Computed values

formula & symmetry & system & functional & remark & result & experimental value \\
\hline
CuMgScS$_{3}$ & R3m & - & r2SCAN+rVV10, Reuss's bound at 300 K & - & B$_{R}$ (300 K, r2SCAN) 81 GPa & - \\
Yb$_{2}$Y$_{3}$P$_{4}$ & R$\bar{3}$m & - & DFT (r2SCAN) & the magnetic order is undecided & net magnetic moment μ 0.14 μ_B/atom & - \\
Mg2ZrI6 & P21/m & - & r2SCAN+rVV10 & - & density 4.95 g/cm3; E$_{compound}$ − E$_{competing}$ phases 17 meV atom⁻¹; cohesive energy 3.18 eV atom⁻¹ & - \\
ZrSe$_{2}$I$_{2}$ & C2/m & - & r2SCAN+rVV10 & - & V/N 32.6 A^3/atom & - \\
Ti$_{2}$Ni & Fddd & - & DFT (PBE) & - & heat of formation -0.28 eV atom⁻¹ & Ti2Ni (Fd-3m): formation enthalpy = -83.68 kJ/mol (298 K) \\
barium thioaluminate & Ama2 & - & r2SCAN+rVV10 & - & V/N 25.2 A^3/atom & - \\
Sr2CrO3 & Imm2 & - & r2SCAN+U & - & site magnetic moment (max.) 2.78 μ_B; spontaneous magnetization 0.00 T; min(E$_{non}$-FM) − E$_{FM}$ -231.6 meV per magnetic atom & - \\
Na$_{3}$Mn$_{2}$Sb$_{2}$As$_{2}$ & P4mm & - & DFT (PBE) & - & density 4.27 g/cm3; E$_{compound}$ − E$_{competing}$ phases 94 meV atom⁻¹; cohesive energy 2.74 eV atom⁻¹; DOS at E$_{F}$ 0.33 per eV per atom & - \\
InSiSe3 & P21/c & - & r2SCAN+rVV10 & - & mass fraction released as Se in the first step 41.6 % & - \\
IrAsTe & Pmn2$_{1}$ & - & r2SCAN+D4 & - & gravimetric O$_{2}$ uptake in the first step 6.1 % & - \\
YBeB3 & P4/mbm & - & DFT (r2SCAN) & - & net magnetic moment μ 0.00 μ_B/atom & - \\
Lu$_{2}$GeO$_{5}$ & C2/c & - & DD-r2SCANH with spin-orbit coupling & - & theoretical E$_{gap}$ 6.89 eV & - \\
indium manganite & Pnma & - & r2SCAN+U & - & theoretical E$_{gap}$ 0.09 eV & - \\
NH4I & P-43m & - & DFT (r2SCAN) & - & density 2.98 g/cm3; E$_{compound}$ − E$_{competing}$ phases -86 meV atom⁻¹; cohesive energy 3.04 eV atom⁻¹ & NH4I (cubic, Fm-3m): density = 2.514 g/cm³ (298 K) \\
Tl2LaF5 & C2/c & - & DFT (PBE) & - & net magnetic moment μ 0.00 μ_B/atom & - \\
lutetium oxysulfide & Pnma & - & DFT (r2SCAN) & - & density 8.95 g/cm3; E$_{compound}$ − E$_{competing}$ phases 105 meV atom⁻¹; cohesive energy 6.81 eV atom⁻¹ & Lu2O2S (hexagonal, P-3m1): density = 9.02 g/cm³ \\
Cs3K2NaSb2 & Pmc21 & - & DFT (PBE) & - & heat of formation -0.40 eV atom⁻¹ & - \\
RbVCl$_{3}$ & P6$_{3}$/mmc & - & hybrid DFT (HSE06) & - & theoretical E$_{gap}$ 4.39 eV & - \\
PrPdSn & Pnma & - & DFT (r2SCAN) & - & heat of formation -0.96 eV atom⁻¹ & - \\
SbCH$_{3}$Cl$_{2}$ & P2$_{1}$/m & - & r2SCAN+D4 & - & heat of formation -0.49 eV atom⁻¹ & - \\
HfMnRh2 & Fm-3m & no spin & DFT (r2SCAN) & - & heat of formation -0.03 eV atom⁻¹ & - \\
aluminium tantalate & P2/c & - & DFT (r2SCAN) & - & incompressibility 231 GPa & - \\
CoSnC$_{4}$O$_{4}$Cl$_{3}$ & R3 & - & r2SCAN+rVV10 & - & lattice energy U$_{L}$ 96.5 kJ/mol & - \\
BiGeTe$_{3}$ & P2$_{1}$/c & - & r2SCAN+D4 & - & heat of formation -0.13 eV atom⁻¹ & - \\
As2PoTe2 & C2/m & - & hybrid DFT (HSE06) & - & theoretical direct band gap 0.66 eV & - \\
ReAlSi & P4/nmm & - & DFT (r2SCAN) & - & theoretical direct band gap 1.31 eV & - \\
calcium zinc oxysulfide & P6$_{3}$mc & - & r2SCAN+rVV10 & - & net magnetic moment μ 0.00 μ_B/atom & - \\
VO(AsO4) & P4/n & element: Li & r2SCAN+U+rVV10 & - & average Li intercalation voltage 3.56 V; Li insertion capacity 126 mAh/g & - \\
UW3N6 & P63/mcm & - & DFT (r2SCAN) & - & net magnetic moment μ 0.00 μ_B/atom & - \\
SrHfP$_{2}$ & R$\bar{3}$m & - & DFT (r2SCAN) & - & theoretical E$_{gap}$ 0.00 eV & - \\
SmGaSb$_{2}$ & C222$_{1}$ & - & DFT (r2SCAN) & 4f levels left out & theoretical E$_{gap}$ 0.00 eV & - \\
Ni$_{4}$SiAs & Pmn2$_{1}$ & - & DFT (r2SCAN) & - & heat of formation -0.35 eV atom⁻¹ & - \\